DFT results

Calculations on the (110) surface of ScInN2 (P4/mmm) (6.8 Å film) with LDA (remark: doubtful: it includes the strain energy of another functional's geometry) yield a surface energy of 1.23 J/m².
Calculations on the (100) surface of BaAl4 (I4/mmm) (9.0 Å film) with r²SCAN (remark: doubtful: it includes the strain energy of another functional's geometry) yield a surface energy of 0.84 J/m².
With LDA, we obtain for the (001) facet of zinc tin trioxide (C2/m) (5.8-Å-thick slab) a surface energy of 0.90 J/m².
Calculations on the (001) facet of Sb2Sn2Ti3 (C2/m) (5.4-Å-thick slab) with PBEsol yield a surface energy of 0.72 J/m².
Calculations on the (111) facet of molybdenum (7.2-Å-thick slab) with SCAN (remark: doubtful: it includes the strain energy of another functional's geometry) yield a surface energy of 3.31 J/m². As measured, Mo (bcc, Im-3m) has a mean surface energy of 2.2 J/m².
Calculations on the (11-20) surface of CuPt-ordered InGaP2 (R3m) (6.0 Å film) with LDA (remark: doubtful: it includes the strain energy of another functional's geometry) yield a surface energy of 0.92 J/m².
Calculations on the (0001) surface of beta-Ge3N4 (P63/m) (7.7 Å film) with PBE+D3(BJ) (remark: doubtful: it includes the strain energy of another functional's geometry) yield a surface energy of 2.27 J/m².
Calculations on the (010) facet of N2OTiZr (Cc) (8.1-Å-thick slab) with PBEsol (remark: doubtful: it includes the strain energy of another functional's geometry) yield a surface energy of 1.40 J/m².
With MACE-MPA-0 (machine-learned potential), we obtain for the (0001) surface of Rh2O3 (R-3c) (14.0 Å film) a surface energy of 0.80 J/m².
Calculations on the (100) facet of AgSi4 (Fmmm) (9.8-Å-thick slab) with PBEsol yield a surface energy of 0.39 J/m².
Calculations on the (100) facet of wakefieldite (yttrium vanadate) (3.6-Å-thick slab) with PET-MAD-S 1.6 (machine-learned potential) yield a surface energy of 0.74 J/m².
With PET-OMAD-S (machine-learned potential), we obtain for the (110) surface of chalcopyrite CuGaSe2 (I-42d) (7.8 Å film) a surface energy of 0.39 J/m².